Computed values

| Crystal | Space group | Case | Theory | Remark | Result |
|---|---|---|---|---|---|
| WSi2 | Fm-3m | - | DFT-PBEsol | - | density of states within about 0.2 eV of the Fermi level 0.786 states/eV per atom; energy relative to the MoSi2 type structure 921.6 meV/atom |
| PdCuCoSn | P3m1 | - | vdW-DF-C09 | doubtful | density of states within about 0.2 eV of the Fermi level 0.662 states/eV per atom |
| CrNbS4 | - | nanosheet, keeping the CrNbSe4 lattice | DFT (LDA) | - | density of states within about 0.2 eV of the Fermi level 0.567 states/eV per atom; spin polarisation near the Fermi level 35.77 %; largest spin moment on one atom 2.487 μB |
| ordered TiSi0.5Ge0.5 | Pmmm | [001]–[010] shear strain: +2.25% | DFT-PBE | - | density of states within about 0.2 eV of the Fermi level 0.606 states/eV per atom; energy relative to the unstrained cell -0.614 meV/atom; shear stress -0.486 GPa |